DFT results

[optB88-vdW//r2SCAN+rVV10] bare Cu(111) surface, reaction [C2H5O]* + Ru(EtCp)2 → EtCp* + [C2H5O]Ru(EtCp) (Ru(EtCp)2 = bis(ethylcyclopentadienyl)ruthenium) at a full inhibitor layer of ethanol (bound by EtOH → C2H5O* + ½ H2; 4.7 per nm²), less one molecule per cell,, simulation cell cross-section 1.48 nm² (remark: not checked against measurements; a lower path may exist; an inhibitor lifts off the surface, over an unknown barrier; from a constrained structure, not a true saddle): ΔETS (vs. separated reactants) = 1.63 eV, transition-state energy relative to the adsorbed state = 2.56 eV